Calculations on Ni3RhSi4 [Pm, No. 6] with r2SCAN yield a root-mean-square Fermi velocity of 5.93 10⁵ m/s, a plasma frequency along a of 4.76 eV, a plasma frequency along b of 4.73 eV and a plasma frequency along c of 2.97 eV.